Calculated properties

* monoclinic HfO2, lanthanum at the hafnium position next to tungsten at the hafnium position: DFT-r2SCAN (remark: some electrons of La_Hf–W_Hf(-4) may be the host's own) metastable transition level ε(3−/4−) measured from the VBM 4.52 eV
* beta-BaCu4S3, sulfur vacancy defect, Wyckoff position 8f (0, 0.35, 0.55), at the chemical potential limit most favorable to the defect: r2SCAN with HSE06 band edges (remark: further charges may be stable; The perfect crystal gains by a distortion that a defect or a carrier set off in another calculation, so it is probably unstable at 0 K, and these numbers are for the undistorted form) midgap formation energy 1.72 eV
* CuAl0.9Sc0.1O2 [R-3m], randomly substituted solid solution: DFT-r2SCAN energy of mixing 17.7 meV/atom, solid-solution interaction parameter W 0.789 eV per shared site, crystal density 5.08 g/cc, relative volume of mixing ΔV_mix/V_Vegard 0.0 %
* Ba3HfSn2O9 [P-3m1], (01-12) surface, ending in half a plane of O over BaSnO, 2 O and BaHfO: DFT-r2SCAN computed surface band gap 2.86 eV
* hexagonal H3HoO3, (10-10) facet, O-terminated, with 2 H beneath, from the bulk band edges: DFT-HSE06 (remark: 4f levels left out) E_vac − E_VBM 6.57 eV
* Bi2O6Se [Ccce], carbon at the oxygen position, on the 16i (0.16, 0.18, 0.41) site: r2SCAN with HSE06 band edges (remark: further charges may be stable) transition level ε(2+/1+) measured from the VBM 1.64 eV, transition level ε(2+/1+) measured down from the CBM 1.89 eV, transition level ε(1+/0) measured from the VBM 2.06 eV, transition level ε(1+/0) measured down from the CBM 1.47 eV
* AgZn2GaSe4 [I-42m], (110) surface, ending in AgGaSe2 over Se, from the bulk band edges: DFT-HSE06 E_vac − E_VBM 6.09 eV
* PaRbS3 [Pm-3m], fluorine at the sulfur position: r2SCAN+rVV10 with HSE06 band edges unpaired-electron count n_unp at a net charge of +1 0.00, unpaired-electron count n_unp at a net charge of 0 1